Task: estimate the r2SCAN on r2SCAN+rVV10 geometries result for an m-ZrO2 (111) slab in vacuum (P21/c, 6 cation layers) (bare slab, 2 Al_Zr + 1 V_O per 49 Å² cell, Al in the middle layers) (remark: not checked against measurements).
Answer: solution energy relative to corundum and monoclinic ZrO2 1.531 eV per Al and absolute change on doping in the vacuum-level difference between the two faces 0.40 eV

Task: estimate the r2SCAN+rVV10 result for an m-HfO2 (001) slab in vacuum (P21/c, 6 cation layers) ((2×1) slab cell, clean, 1 Al-for-Hf and 1 F-for-O substitutions per 53 Å² surface unit cell, dopants at the slab centre) (remark: not checked against measurements).
Answer: E_sol per Al (corundum + HF → monoclinic HfO2 + H2O) 0.221 eV per Al and absolute change on doping in the vacuum-level difference between the two faces 0.02 eV

Q: What does PBEsol on r2SCAN+rVV10 geometries give for a free-standing rutile (P42/mnm) TiO2(110) slab with 6 cation layers (2×1 cell, bare, 2 Al on Ti sites and 1 O vacancy per 38 Å² cell, dopants in the middle layers) (remark: not checked against measurements)?
A: The solution energy (taking up corundum and giving off rutile TiO2) is 0.910 eV per Al and the absolute change on doping in the vacuum-level difference between the two faces is 0.34 eV.